Computed values

Task: estimate the HSE result for Ba2BiO6Sb (R-3, #148).
Answer: calculated lowest direct band-gap energy E_dir 3.977 eV